Computed values

According to r2SCAN, Rb4HI2Cl (Cmmm, #65) (remark: doubtful: the cell and its end members may not have kept one structure) has an energy of mixing from Rb4HCl3 and Rb4HI3 in the Cmmm structure of 42.26 meV/atom.